Within DFT-r2SCAN, an O atom (bonded to 1 In and 2 Ga; 3.23 Å from the defect) at interstitial H (charge -1; as a hydroxyl; nearest metals Ga at 2.3 Å, Ga at 2.3 Å, Zn at 2.8 Å, Zn at 3.0 Å and In at 3.0 Å) in a-In–Ga–Zn–O with cation ratio In:Ga:Zn = 1:2:1 (remark: not checked against measurements; a learned potential made the glass; metals trap two of the electrons, and in HSE06 such forms are almost never as stable as charge +1; includes a lasting rearrangement of the glass; without the cell's charged background, about 0.2 eV higher per unit of positive charge; with the core hole its sign may differ) is found to have an initial-state oxygen 1s core-electron binding energy minus its mean value in the film without defects of -0.20 eV and an initial-state ΔBE(O 1s) vs. the same atom without the defect of -0.24 eV.

An O atom (bonded to 1 In, 1 Ga and 1 Zn; 3.31 Å from the defect) at an O vacancy with one H 2.1 Å away (charge -1; as H on metal; the missing O was bonded to 2 In, 1 Ga and 1 Zn; the metals nearest to the vacant site are In at 1.3 Å, In at 2.1 Å, Ga at 2.3 Å, Zn at 2.7 Å and Ga at 3.4 Å) in a-InGaZnO4 model prepared by cooling at 3 K/ps was studied in DFT-r2SCAN (remark: not checked against measurements; a learned potential made the glass; metals trap two of the electrons, and in HSE06 such forms are almost never as stable as charge +1; without the cell's charged background, about 0.2 eV higher per unit of positive charge; with the core hole its sign may differ), where its initial-state oxygen 1s core-electron binding energy minus its mean value in the film without defects equals 0.09 eV and its initial-state ΔBE(O 1s) vs. the same atom without the defect equals 0.13 eV.

An O atom (bonded to 3 Ga; 3.00 Å from the defect) at an O vacancy (charge 0; the missing O was bonded to 2 Ga and 1 Zn; nearest metals Ga at 1.2 Å, Ga at 1.5 Å, Zn at 2.7 Å, Ga at 3.5 Å and Zn at 3.6 Å) in amorphous oxide of Ga and Zn in the atomic ratio 2:1 was studied in DFT-r2SCAN (remark: not checked against measurements; a learned potential made the glass; includes a lasting rearrangement of the glass; with the core hole its sign may differ), where its initial-state oxygen 1s core-electron binding energy minus its mean value in the film without defects equals 0.21 eV and its initial-state ΔBE(O 1s) vs. the same atom without the defect equals 0.13 eV.

Within DFT-r2SCAN, an O atom (neighbours Zn at 1.84 Å (which has 4 O), Zn at 1.84 Å (4 O), In at 2.11 Å (4 O); H at 2.26 Å; 2.26 Å from the defect) at an O vacancy with one H 4.1 Å away (charge -1; as H on metal; the missing O was bonded to 1 In and 3 Zn; the metals nearest to the vacant site are In at 1.4 Å, Zn at 1.8 Å, Zn at 2.1 Å, Zn at 2.7 Å and Zn at 3.3 Å) in amorphous In-Zn oxide (In:Zn = 1:3) (remark: not checked against measurements; a learned potential made the glass; it may ionize in a larger cell; metals trap two of the electrons, and in HSE06 such forms are almost never as stable as charge +1; without the cell's charged background, about 0.2 eV higher per unit of positive charge; with the core hole its sign may differ) is found to have an initial-state oxygen 1s core-electron binding energy minus its mean value in the film without defects of -1.11 eV and an initial-state ΔBE(O 1s) vs. the same atom without the defect of -1.66 eV.

Within DFT-r2SCAN, an O atom (bonded to 1 In and 3 Zn; 2.98 Å from the defect) at an O vacancy holding one H (charge +1; as H on metal; the missing O was bonded to 2 In and 2 Zn; nearest metals Zn at 1.9 Å, In at 2.2 Å, In at 2.4 Å, Zn at 2.7 Å and Zn at 3.6 Å) in amorphous oxide of In and Zn in the atomic ratio 1:5 (remark: not checked against measurements; a learned potential made the glass; without the cell's charged background, about 0.2 eV higher per unit of positive charge; with the core hole its sign may differ) is found to have an initial-state oxygen 1s core-electron binding energy minus its mean value in the film without defects of 0.03 eV and an initial-state ΔBE(O 1s) vs. the same atom without the defect of 0.25 eV.

An O atom (bonded to 3 Ga; 2.85 Å from the defect) at an O vacancy holding one H (charge +1; as H on metal; the missing O was bonded to 1 In and 3 Ga; nearest metals Ga at 1.9 Å, Ga at 2.1 Å, Ga at 2.5 Å, In at 2.5 Å and Ga at 3.2 Å) in a-In–Ga–Zn–O with cation ratio In:Ga:Zn = 1:4:1 was studied in DFT-r2SCAN (remark: not checked against measurements; a learned potential made the glass; without the cell's charged background, about 0.2 eV higher per unit of positive charge; with the core hole its sign may differ), where its initial-state oxygen 1s core-electron binding energy minus its mean value in the film without defects equals 0.07 eV and its initial-state ΔBE(O 1s) vs. the same atom without the defect equals 0.17 eV.

An O atom (bonded to 4 Zn; 3.22 Å from the defect) at an O vacancy (charge +2; the missing O was bonded to 1 In and 3 Zn; nearest metals Zn at 2.5 Å, In at 2.8 Å, Zn at 2.9 Å, Zn at 3.0 Å and Zn at 3.1 Å) in amorphous In-Zn oxide (In:Zn = 1:2) was studied in DFT-r2SCAN (remark: not checked against measurements; a learned potential made the glass; without the cell's charged background, about 0.2 eV higher per unit of positive charge; with the core hole its sign may differ), where its initial-state oxygen 1s core-electron binding energy minus its mean value in the film without defects equals 0.23 eV and its initial-state ΔBE(O 1s) vs. the same atom without the defect equals 0.12 eV.

Within DFT-r2SCAN, an O atom (bonded to 1 In and 3 Zn; 3.70 Å from the defect) at interstitial H (charge +1; as a hydroxyl; nearest metals Ga at 2.5 Å, Zn at 2.6 Å, In at 3.0 Å, Zn at 3.0 Å and Zn at 3.1 Å) in a-In–Ga–Zn–O with cation ratio In:Ga:Zn = 1:3:6 (remark: not checked against measurements; a learned potential made the glass; without the cell's charged background, about 0.2 eV higher per unit of positive charge; with the core hole its sign may differ) is found to have an initial-state oxygen 1s core-electron binding energy minus its mean value in the film without defects of 0.10 eV and an initial-state ΔBE(O 1s) vs. the same atom without the defect of 0.11 eV.